Simulation summary

compound  system  theory  remark  result
Si(001)/SiO2 interface  Si dangling bond (backed by three Si, a model of the Pb1 centre) near the interface, z = 0.7 Å into Si, with z = 0 at interface 2  hybrid DFT (HSE06)  one site in one model; one charge is only metastable; this method failed its lab check  defect level for the vertical transition from charge +1 to 0, measured from the silicon valence band edge 0.15 eV; E_relax after vertical transition (+1 → 0) 0.29 eV; ΔQ = (Σ m_i ΔR_i²)^½ between charge states +1 and 0 2.4 amu^½ Å
near-interfacial oxygen vacancy in the Al2O3/Si(001) system  in amorphous Al2O3, 1.4 Å from interface 1 (Al2O3 on the top Si(001) surface), site bonded to 2 Al and 1 Si  hybrid DFT (HSE06)  one site in one model; a lower structure may be missing; this method missed its lab check; includes rebonding  defect level for the vertical transition from charge +2 to +1, measured from the silicon valence band edge 0.42 eV; E_relax after vertical transition (+2 → +1) 0.43 eV; ΔQ = (Σ m_i ΔR_i²)^½ between charge states +2 and +1 5.5 amu^½ Å
an N dangling bond (backed by two Si) near the interface of Si4O5N2 on Si(001)  3.7 Å into the amorphous Si4O5N2 from interface 2  hybrid DFT (HSE06)  one site in one model; one charge is only metastable; this method missed its lab check  defect level for the vertical transition from charge 0 to -1, measured from the silicon valence band edge 1.02 eV; E_relax after vertical transition (0 → -1) 1.07 eV; ΔQ = (Σ m_i ΔR_i²)^½ between charge states 0 and -1 1.5 amu^½ Å
Si_3≡Si• defect near the interface of the Al-doped HfO2/SiO2/Si(001) stack  0.7 Å into the silicon from its upper (001) interface with SiO2 (interface 1)  hybrid DFT (HSE06)  one site in one model; this method failed its lab check  defect level for the vertical transition from charge +1 to 0, measured from the silicon valence band edge 0.32 eV; E_relax after vertical transition (+1 → 0) 0.30 eV; ΔQ = (Σ m_i ΔR_i²)^½ between charge states +1 and 0 2.7 amu^½ Å
near-interfacial nitrogen vacancy in the Si3N4/Si(001) system  d = 0.3 Å from interface 1 into a-Si3N4, local coordination 3 × Si  hybrid DFT (HSE06)  one site in one model; the carrier is trapped on other atoms nearby; the defect moves or rebonds away from this site; not converged with the cell's size; this method missed its lab check  defect level for the vertical transition from charge 0 to -1, measured from the silicon valence band edge 0.92 eV; E_relax after vertical transition (0 → -1) 0.47 eV; ΔQ = (Σ m_i ΔR_i²)^½ between charge states 0 and -1 3.3 amu^½ Å